Simulation summary

compound & space group & theory & result \\
\hline
cesium americium niobium oxide (CsAmNb$_{2}$O$_{7}$) & Pmc2$_{1}$ & r²SCAN & electron density of states mass 6.8 m_e; effective density of conduction states at 300 K 4.5e+20 per cm³; distance to the next conduction band of its spin 0.00 eV; distance to the conduction bottom of the other spin 0.51 eV; hole mass 7.2 m_e; hole density of states mass 4.7 m_e \\
lanthanum iridium tin antimonide (La$_{2}$Ir$_{4}$Sn$_{3}$Sb) & P$\bar{4}$m2 & r²SCAN & colour CIELAB (L*) 74; colour CIELAB (a*) 0.00; colour CIELAB (b*) 4; colour CIELAB (C*) 4 \\
δ-platinum dibismuthide & - & r2SCAN+rVV10 & electrons per atom (filled shells, Pt 5d) 9.0; band centre from the Fermi level (filled shells, Pt 5d) -3.72 eV; electrons per atom (filled shells, Bi 6s) 1.8; band centre from the Fermi level (filled shells, Bi 6s) -11.17 eV; electrons per atom (filled shells, Bi 6p) 3.1; band centre from the Fermi level (filled shells, Bi 6p) -3.21 eV \\
C$_{7}$H$_{7}$ClCuNO$_{2}$ & P2$_{1}$/c & r2SCAN+rVV10 & elastic constant (C44) 12.3 GPa; elastic constant (C55) 9.3 GPa; elastic constant (C66) 5.8 GPa; elastic constant (C15) 0.3 GPa; elastic constant (C25) -7.1 GPa; elastic constant (C35) -2.2 GPa \\
intermetallic CaRhAl$_{4}$ & Pmma & r²SCAN & elastic constant (C44) 72.5 GPa; elastic constant (C55) 47.9 GPa; elastic constant (C66) 80.5 GPa \\
CaCuP2O7 & P-1 & r2SCAN+U & mean Bader basin volume (Ca) 12.0 Å³; mean Bader basin volume (Cu) 10.2 Å³; mean Bader basin volume (P) 2.8 Å³; mean Bader basin volume (O) 14.2 Å³ \\
Cd4Te3S & Pmn21 & r2SCAN+rVV10 & mean electron effective mass 0.12 m_e \\
thallium lanthanum plutonium sulfide (Tl$_{3}$La$_{2}$PuS$_{6}$) & C2/m & r2SCAN+rVV10 & volume 28 Å³/atom \\
cesium potassium rhodium fluoride (CsKRhF$_{6}$) & P312 & r²SCAN & mean electron effective mass 28.00 m_e \\
lithium lanthanum aluminum hydride (Li$_{2}$LaAlH$_{8}$) & P$\bar{1}$ & r²SCAN & nearest neighbours (Al–H) 1.69 Å; nearest neighbours (Li–H) 1.81 Å; nearest neighbours (La–H) 2.39 Å \\
CsSO$_{3}$F (cesium fluorosulfonate) & P2$_{1}$/c & r²SCAN & elastic constant (C11) 35.3 GPa; elastic constant (C12) 13.0 GPa; elastic constant (C13) 12.1 GPa; elastic constant (C22) 32.9 GPa; elastic constant (C23) 8.4 GPa; elastic constant (C33) 26.3 GPa \\
calcium manganese telluride (Ca$_{2}$MnTe$_{3}$) & Cmcm & r2SCAN+rVV10 & electron density of states mass 0.60 m_e; effective density of conduction states at 300 K 1.2e+19 per cm³; distance to the next conduction band of its spin 0.24 eV; hole mass 2.9 m_e; hole density of states mass 4.7 m_e; effective density of valence states at 300 K 2.5e+20 per cm³ \\
Cs$_{2}$CeP$_{2}$S$_{7}$ & C2 & r2SCAN+rVV10 shifted to the HSE06 gap & refractive index at long wavelengths 1.94; electronic permittivity 3.78; refractive index at 589 nm 1.99; birefringence at long wavelengths 0.089; birefringence at 589 nm 0.098; Abbe number 32 \\
Cs2(SH)Cl & P4/nmm & r2SCAN+rVV10 shifted to the HSE06 gap & refractive index at 589 nm (across c) 1.77; refractive index at 589 nm (along c) 1.80 \\
GdHS & P6$_{3}$/mmc & r²SCAN & electron mass (in the ab plane) 0.51 m_e; electron mass (along c) 0.68 m_e \\
C$_{13}$H$_{14}$O$_{3}$S & P$\bar{1}$ & r2SCAN+rVV10 shifted to the HSE06 gap & onset of direct absorption at 1 per μm 4.45 eV; calculated onset above band gap 0.04 eV; onset of direct absorption at 10 per μm 4.50 eV; direct absorption at 589 nm 0.00 per μm; efficiency of an ideal solar cell 0.5 μm thick by direct absorption 0.0 % \\